{"compound": "GeSc2Te4", "space_group": "I-4m2", "method": "LDA", "lattice parameter a [Å]": 5.755, "c lattice constant [Å]": 11.40, "density ρ [g/cm^3]": 5.918, "mean nearest-neighbor separation [Å]": 2.852, "average distance from Te to its 4 nearest neighbors [Å]": 2.871}
{"compound": "SnBiSbTe4", "space_group": "C2/m", "method": "rev-vdW-DF2", "lattice parameter a [Å]": 27.88, "b-axis lattice constant [Å]": 4.405, "c lattice constant [Å]": 7.641, "density ρ [g/cm^3]": 6.823, "mean nearest-neighbor separation [Å]": 3.085, "lattice angle β of the conventional cell [°]": 95.35}
{"compound": "W3AlMo2N6", "space_group": "Cm", "method": "PBE", "lattice parameter a [Å]": 12.31, "b-axis lattice constant [Å]": 2.853, "c lattice constant [Å]": 7.499}
{"compound": "ScAl3O6", "space_group": "R3", "system": "nitrogen substituting for oxygen (site 2 of 2), dopant: N, 16.7%", "method": "r²SCAN", "lattice parameter a [Å]": 4.928, "c lattice constant [Å]": 13.38, "mean dopant-site bond length (CN = 4) [Å]": 2.010, "relative variation of the volume per atom [%]": 2.806}
{"compound": "PtSTe", "space_group": "P63mc", "method": "PBE+D3(BJ)", "lattice parameter a [Å]": 3.624, "c lattice constant [Å]": 10.82, "density ρ [g/cm^3]": 9.570, "mean nearest-neighbor separation [Å]": 2.572, "avg. interlayer spacing [Å]": 5.412}
{"compound": "2H-AlN", "system": "germanium substituting for aluminum, doped at 1 in 36, biaxially strained by +2.4% in the (0001) plane", "method": "PBEsol", "lattice parameter a [Å]": 3.189, "c lattice constant [Å]": 4.927, "mean dopant-site bond length (CN = 4) [Å]": 2.025, "relative variation of the volume per atom [%]": 0.436}
{"compound": "TaNbS2Se2", "space_group": "P3m1", "system": "arsenic substituting for sulfur (next to 3 Nb), dopant: As, 12.5%", "method": "PBE+D3(BJ)", "lattice parameter a [Å]": 3.382, "c lattice constant [Å]": 12.24, "mean dopant-site bond length (CN = 3) [Å]": 2.554, "relative variation of the volume per atom [%]": 0.403}
{"compound": "BaAlSi", "space_group": "P-6m2", "method": "r²SCAN", "lattice parameter a [Å]": 4.304, "c lattice constant [Å]": 5.202, "density ρ [g/cm^3]": 3.828, "mean nearest-neighbor separation [Å]": 2.856, "average distance from Si to its 3 nearest neighbors [Å]": 2.485}